We ran DFT (LDA) on ordered Mg0.5Zn0.5O in P-4m2 (+1.2% biaxial strain in the (100) plane) and found that its strain-induced change in total energy is 2.453 meV atom⁻¹ and its mean in-plane normal stress in the tension-positive convention is 2.786 GPa.
We ran hybrid DFT (HSE06) on tin dioxide in P4_2/nmc (on the lattice of ZrO2) and found that its theoretical minimum vertical band gap is 2.385 eV. As measured, unstrained SnO2 (tetragonal, P42/mnm) has a band gap of 3.6 eV.
We ran LAK on ordered Mg0.2Zn0.8Se in R3m and found that its theoretical minimum vertical band gap is 2.508 eV.
We ran PET-MAD-S 1.6 (machine-learned potential) on Hf3PtS8 in R-3m and found that its min. optical phonon freq. at Γ (imag. as negative) is 34.78 cm⁻¹.